## orthorhombic CsPbBr3 (Pnma, orthorhombic), under biaxial strain of -1.2% in the (001) plane
PET-OMAD-S (machine-learned potential) results
energy relative to the unstrained structure: 0.909 meV per atom
mean in-plane normal stress in the tension-positive convention: -0.338 GPa

## CdCo2O3 (C2/m), +2% biaxial strain in the (001) plane
PET-OMat-S (machine-learned potential) results
remark: doubtful
energy relative to the unstrained structure: 6.308 meV per atom
mean in-plane normal stress in the tension-positive convention: 4.533 GPa

## B12 C2 Ga1 (R-3m, rhombohedral), uniaxial [0001] strain of +2.4%, laterally clamped
GGA-PBEsol results
energy relative to the unstrained structure: 5.888 meV per atom
σ_uniaxial (tensile > 0): 10.45 GPa

## HfZr3O8 (P-4m2), +0.75% biaxial strain in the (001) plane
GGA-PBE results
energy relative to the unstrained structure: 2.010 meV per atom
mean in-plane normal stress in the tension-positive convention: 3.928 GPa

## Mo1 N4 Nb2 Ti1 (P3m1, trigonal), under biaxial strain of -1% in the (11-20) plane
PET-MAD-S 1.6 (machine-learned potential) results
energy relative to the unstrained structure: 3.590 meV per atom
mean in-plane normal stress in the tension-positive convention: -5.639 GPa

## Ge3 Si2 Sn1 (I-4m2, tetragonal), (001) plane strained biaxially by +1.5%, remaining dimensions unchanged
GGA-PBE results
energy relative to the unstrained structure: 4.870 meV per atom
mean in-plane normal stress in the tension-positive convention: 2.045 GPa

## NbP (I41md), +1.5% uniaxial strain along [001]
GGA-PBE results
energy relative to the unstrained structure: 2.398 meV per atom
σ_uniaxial (tensile > 0): 3.158 GPa

## ordered Sn0.25Si0.75O2 (Cmmm, orthorhombic), -1.6% [001] uniaxial strain
PET-OMat-S (machine-learned potential) results
energy relative to the unstrained structure: 3.516 meV per atom
σ_uniaxial (tensile > 0): -7.843 GPa